Crystal, Symmetry, Theory, Result
Si₃GeS₄Se₄, P1, HSE, average distance d_avg from Si to the 4 nearest atoms 2.210 angstrom
SnSi₄O₉, C2, r²SCAN, average distance d_avg from Si to the 4 nearest atoms 1.662 angstrom
ordered Sn₀.₃₇₅Si₀.₃₇₅Ge₀.₂₅, Cm, r²SCAN, average distance d_avg from Si to the 4 nearest atoms 2.561 angstrom; average distance d_avg from Sn to the 4 nearest atoms 2.598 angstrom